Simulation summary

Crystal	Space group	Case	Method	Position of the Cr³⁺ ⁴T_2 absorption band [eV]	⁴A2→⁴T1(F) transition energy of Cr³⁺ [eV]
AlWReO8	P21/m	-	NEVPT2	1.96	2.96
InAlTeO₆	#149	ion: Cr3+, site: In	NEVPT2	1.56	2.47
InGeAsO₆	#149	-	NEVPT2	1.42	2.28
olivine-type LiScGeO₄	-	-	NEVPT2	1.83	2.83
ScGeSbO₆	#149	-	NEVPT2	1.47	2.35
Ba₅Al₄SnO₁₃	#194	-	NEVPT2	1.94	2.93
aluminium orthovanadate (AlVO₄)	#63	-	NEVPT2	2.06	3.12
Cs6LaSc(AsO4)4	C2/m	-	NEVPT2	1.45	2.32
Ba₂ScO₂(BO₃)	#62	-	NEVPT2	1.85	2.85
NaScMo₂O₈	#15	-	NEVPT2	1.98	2.99
brownmillerite-type C2A	-	-	NEVPT2	2.21	3.34
Ra₂ScAlO₅	#74	-	NEVPT2	1.56	2.55